DFT results

an N vacancy near the interface of SiO2 on GaN(1-100), 3.3 Å into the GaN from interface 1, at a site bonded to 4 Ga; HISS (remark: one site in one model; the same calculation in HSE06 missed its lab check); E(+3/+1) − EV, with EV of GaN 0.96 eV; E(+1/0) − EV, with EV of GaN 3.51 eV; E(0/-1) − EV, with EV of GaN 3.45 eV
4-atom tantalum cluster supported on β-Si3N4(10-10) bearing 4.5 NH2 and 4.5 NH per square nanometre, unreacted with the surface; HSE06+D3(BJ)//r2SCAN+rVV10 (remark: the same calculation in r2SCAN+rVV10 missed its lab check; may include a change of the surface itself; rests on an intact structure that is metastable against reacting with the surface; the flat form isn't level); energy change on going from the flat-lying to the heaped or upright form -1.30 eV
amorphous In-Ga-Zn oxide (In:Ga:Zn = 10:1:1), O atom (bonded to 1 In, 1 Ga and 1 Zn; 2.85 Å from the defect) at interstitial H (charge -1; as a hydroxyl; nearest metals Ga at 2.5 Å, In at 2.7 Å, In at 2.9 Å, In at 2.9 Å and In at 2.9 Å); LAK on r2SCAN geometries (remark: such values missed their lab check; a learned potential made the glass; metals trap two of the electrons, and in HSE06 such forms are almost never as stable as charge +1; the sign means little, as η is near 1); NQCC C_Q for ¹⁷O -3.83 MHz
a-GaZnO (Ga:Zn = 2:1), Zn atom (bonded to 4 O; 3.72 Å from the defect) at interstitial H (charge +1; as a hydroxyl; nearest metals Ga at 2.3 Å, Ga at 2.4 Å, Ga at 2.6 Å, Zn at 2.6 Å and Zn at 3.0 Å); r²SCAN (remark: not checked against measurements; a learned potential made the glass; without the cell's charged background, about 0.2 eV higher per unit of positive charge; with the core hole its sign may differ); initial-state Zn 1s core-level binding energy shift relative to the Zn average in the defect-free film -0.38 eV; ΔEB(Zn 1s, initial state) with respect to the same site in the defect-free cell 0.08 eV